DFT results

r²SCAN+rVV10 gives a loss peak (mostly the O-H stretch of OH bonded to Hf and Si) in the infrared difference spectrum (after less before, reacting groups only, field normal to the surface, 20 cm-1 line width) of the step O-Hf(OMe)3* → O-HfH(OMe)2* + H2C=O (earlier: Hf(OMe)4 monomer binds at O-H and loses OMe as MeOH) on α-cristobalite SiO2(101) with 4.9 single silanols per nm² (1.6 nm² cell) (remark: such values missed their lab check in r2SCAN+rVV10; the product may have lower forms) a harmonic wavenumber of 3682 cm-1.
HSE06 at r²SCAN's lattice predicts that Mg on Hf's site next to N on O's site in HfO2 (Pca21) (charge +3, at a 3-fold site of O, C1 symmetry, local vibrational mode: the 2nd highest of 3, an asymmetric O-N-O stretch) (remark: its lab check passed, but had no case like this) has a harmonic wavenumber of 1381 cm-1.
rev-vdW-DF2 gives the band of the Ga-F stretch of F bonded to Ga and W (mixed with the W-O stretch of OH bonded to Ga and W; one mode per cell) at the reacting site before the step O-WF5* + H2O → O-WF4(OH)* + HF (earlier: WF6 binds at O-H and loses F as HF) on InGaZnO<sub>4</sub> (amorphous, surface OH: 6.9 nm⁻²) (1.2 nm² surface cell) (remark: such values missed their lab check in r2SCAN+rVV10; one small patch, and a learned potential made the glass) a harmonic wavenumber of 442 cm-1.
r²SCAN+rVV10 predicts that the band of the rock of NH2 bonded to Si (mixed with the antisymmetric Si-N stretch of NH bonded to two Si; 2 modes per cell) at the reacting site before the step N-H* + SiH3(NiPr2) → N-SiH3* + HNiPr2 on (0001)-oriented β-Si<sub>3</sub>N<sub>4</sub> with 6.0 NH<sub>2</sub> and 6.0 NH surface species per nm² (1.5 nm² surface cell) (remark: such values missed their lab check in r2SCAN+rVV10; less sure, as it couples to atoms that were held) has a harmonic wavenumber (intensity-weighted mean) of 887 cm-1 and a harmonic wavenumber with D in place of H of 717 cm-1.
rev-vdW-DF2 gives the band of the As-H stretch of AsH2 bonded to Si (the higher in wavenumber of 2 such; one mode per cell) at the reacting site after the step AsH3(g) → AsH2* + H* (at the two atoms of one dimer (bare Si and bare C)) on clean Si(001)-2×1 (2.4 nm² cell) (remark: the product may have lower forms) a harmonic wavenumber of 2074 cm-1.
r2SCAN predicts that B at the Ga position next to F in an interstitial position (B<sub>Ga</sub>–F<sub>i</sub>) in alpha-gallium nitride (charge -1, C3v symmetry, local vibrational mode: the 4th highest of 7, mostly of atoms other than the defect's F and B) (remark: may lie within the host's longitudinal optical band) has a harmonic wavenumber of 769 cm-1 and a harmonic wavenumber (¹⁵N in place of ¹⁴N at an N 2.16 Å from the defect's F) of 761 cm-1.
rev-vdW-DF2 predicts that the band of the antisymmetric W-F stretch of F bonded to Ru and W (one mode per cell) at the reacting site before the step WF4* → WF3* + F* (earlier: WF6 dissociates at its bond to F, then the fragment gives F to the face) on bare Ru(0001) (1.0 nm² cell) (remark: such values missed their lab check in r2SCAN+rVV10) has a harmonic wavenumber of 495 cm-1.